Simulation summary

MoSeTe in P-6m2, no. 187, Se-site Br, site fraction 1/8 | PET-OMat-S+D3(BJ) (machine-learned potential) | substitution energy: 0.61 eV
Sr2HfZrO6 in I4/m, no. 87 | HSE06@PBE | theoretical band gap: 5.75 eV